hybrid DFT (HSE06) predicts that a C dangling bond (backed by three C, a C on a Si site of the top layer) with added OH near the interface of SiO2 on the polar faces of 4H-SiC (model 4) (1.1 Å deep in 4H-SiC, interface 1, Si-face (0001) 4H-SiC/SiO2) (remark: one site in one model; shallow levels aren't counted; a lower structure may be missing) has an energetically favored charge state across the whole 4H-SiC bandgap of 0.00 e. rev-vdW-DF2 on r2SCAN+rVV10 geometries predicts that one Re atom on a free-standing trigonal-prismatic (1H) MoS2 monolayer with two adjacent S top-bottom pairs missing (remark: not checked against measurements; leaving the opening costs more) has a barrier to cross the sheet from its most stable binding site of 1.86 eV. DFT (r2SCAN) gives a Zn atom (bonded to 4 O; 3.17 Å from the defect) at an O vacancy holding one H (charge -1; as H on metal; the missing O was bonded to 3 Ga; nearest metals Ga at 1.8 Å, Ga at 1.9 Å, Ga at 2.3 Å, Zn at 3.1 Å and Zn at 3.2 Å) in amorphous Ga-Zn oxide (Ga:Zn = 1:1) (remark: not checked against measurements; a learned potential made the glass; metals trap two of the electrons, and in HSE06 such forms are almost never as stable as charge +1; without the cell's charged background, about 0.2 eV higher per unit of positive charge; with the core hole its sign may differ) an initial-state Zn 1s core-level shift (CLS) from the mean Zn binding energy in the defect-free film of 0.33 eV and an initial-state Zn 1s core-level binding energy shift relative to the same atom in the defect-free structure of -0.04 eV. DFT (r2SCAN) predicts that Co diffusion via vacancies in titanium (space group P6_3/mmc) (substituting for Ti, as a complex with a vacant Ti site) (remark: not checked against measurements; a lower path may be missing) has an in-plane migration barrier, (001) plane of 0.91 eV, an upper bound on the 3D migration barrier of 0.93 eV and a highest transition-state energy among the impurity hops, referenced to the ground-state impurity–vacancy complex of 0.91 eV. optB88-vdW//rev-vdW-DF2 gives the reaction W((CH3)3CN)2* + O* → W(CH3C(CH2)(CH3)N)((CH3)3CN)* + OH* on W(110) (remark: this method puts whole depositions too far uphill; a ligand is bound by another atom than usual) an energy of reaction with all species adsorbed separately of 0.81 eV. r2SCAN+rVV10 gives SiH3(NMe2) adsorbed on bare bixbyite In2O3(111) (coverage 0.56 per nm², reacted: split into SiC2H8N (on In and O) and H (on O), 1 Si-H bond opened) (remark: not checked against measurements; electrons probably enter the slab's conduction band, so it's sensitive to the cell and method; other products may be lower) a reactive adsorption energy from the gas (negative if exothermic) of -3.16 eV. hybrid DFT (HSE06) predicts that Ca_Zr in baddeleyite (zirconia) (spin-polarized, total moment 0 μB at charge state 0 and 1 μB at charge state -1) (remark: one charge is never the lowest (negative U); from an extrapolated curve; such values missed their lab check) has a Franck–Condon shift dFC in charge state 0, from the geometry of charge state -1 of 2.91 eV. optB88-vdW//rev-vdW-DF2 gives the reaction cyclo[CH2CH2CH2CH2CH2]* → cyclo[CH2CH2CH2CH2CH]* + H* on N-terminated ε-TaN(10-11) (remark: the same calculation in rev-vdW-DF2 missed its lab check) a forward activation barrier from the adsorbed reactant of 0.38 eV and a saddle-point energy with respect to the gaseous reactant of -0.49 eV. ωB97M-V//ωB97X-D3(BJ) predicts that gaseous Rh(acac)⁺ (cation of: (acetylacetonato)rhodium) has a ground-state spin multiplicity (2S + 1) of 2. r2SCAN ΔSCF on r2SCAN+rVV10 geometries gives a surface O atom (bonded to Ga and In; accepting an H bond from N; 0.4 Å below the adsorbate-free surface's top heavy atom) beside reacted Ta(NMe2)5 (turned into C10H31N5Ta (with H from the slab, on Ga and O)) on amorphous InGaZnO4 with 6.9 OH per nm² (coverage 0.86 per nm²) (remark: its lab check passed, but had no case like this; one small patch, and a learned potential made the glass; the surface is metastable, as it has a lower form; other products may be lower) an O 1s core-electron binding energy (CEBE) from the adsorbate-free substrate's vacuum level on a scale anchored to one measured line of 534.26 eV, an O 1s chemical shift referenced to the substrate's own O 1s line of -0.29 eV, a ΔBE_initial(O 1s) vs. substrate peak of -0.50 eV and a relaxation contribution to the O 1s chemical shift with respect to the substrate peak of 0.21 eV. DFT (r2SCAN) gives the Si vacancy on Pt-terminated I4/mmm Pt2Si(101) (bulk-truncated surface, most stable termination) (remark: not checked against measurements; a lower path may exist; this ideal face wouldn't be stable in equilibrium) a Vineyard attempt frequency across [010] of 96 THz and an absolute value of the imaginary vibrational frequency at the transition state, across [010] of 3.6 THz. hybrid DFT (HSE06) gives a regular Si-Si bond with added H and Cl near the interface of SiO2 on Si(001) (model 2) (depth in Si = 1.9 Å, relative to interface 1) (remark: one site in one model; not checked against measurements) a binding energy (positive if bound) relative to a free H atom and a free Cl atom (charge +2 before and after) of 4.26 eV, a binding energy (positive if bound) relative to a free H atom and a free Cl atom (charge +1 before and after) of 4.41 eV, a binding energy (positive if bound) relative to a free H atom and a free Cl atom (charge 0 before and after) of 4.58 eV, a binding energy (positive if bound) relative to a free H atom and a free Cl atom (Fermi level at the VBM of Si) of 4.58 eV, a binding energy (positive if bound) relative to a free H atom and a free Cl atom (Fermi level at mid-gap of Si) of 4.58 eV and a binding energy (positive if bound) relative to a free H atom and a free Cl atom (Fermi level at the CBM of Si) of 4.58 eV. hybrid DFT (HSE06) gives Ir_Si in α-quartz silica (charge 0, spin 3/2, about C1 symmetry, nucleus: Si with 4 O at 1.61 to 1.62 Å, 3.19 Å from the atom with the most spin) (remark: the isotropic part lacks core polarization) a smallest-magnitude principal value of the ²⁹Si hyperfine tensor of -2.11 MHz, a median-magnitude eigenvalue of A(²⁹Si) of -2.54 MHz and a largest-magnitude principal value of the ²⁹Si hyperfine tensor of -4.59 MHz. HSE06 (partly with r2SCAN force constants) + T-matrix and Boltzmann transport predicts that H_i in 3C-silicon carbide (charge -1, defect conc. 1E20 cm-3, w/o free-carrier scattering) (remark: the same calculation in r2SCAN missed its lab check on dopants that give free carriers; the defect's scattering is probably a little low; may not be converged in the phonon mesh) has a lattice thermal conductivity κL at 300 K with the defect modeled as a massless force-constant perturbation of 346 W m-1 K-1. r2SCAN+rVV10 predicts that the reaction Mg(hfac)* + F* → Mg vacancy + MgF(hfac)(g) at a top Mg atom (originally bonded to 5 F) on (110) facet of MgF2 (1.58 nm^2 surface supercell) (remark: not checked against measurements) has a desorption energy (E_des) of the etch product of 5.98 eV. DFT (r2SCAN) predicts that a Ga atom (neighbours O at 1.87, 1.93, 1.97 and 2.01 Å; nearest metal Ga at 2.96 Å; 1.94 Å from the defect) with the most spin in its sphere at an O vacancy (charge +1; the missing O was bonded to 3 Ga; nearest metals Ga at 1.9 Å, Ga at 2.1 Å, Ga at 2.2 Å, Zn at 2.9 Å and Ga at 3.0 Å) in amorphous Ga-Zn oxide (Ga:Zn = 5:1) (remark: a learned potential made the glass; it may ionize in a larger cell; this form is never the stable one in HSE06) has a site-projected s spin magnetisation (PAW sphere) of 0.093 electrons, a p component of the local spin magnetization in the PAW sphere of 0.056 electrons and a local d spin magnetization in the PAW sphere of 0.007 electrons.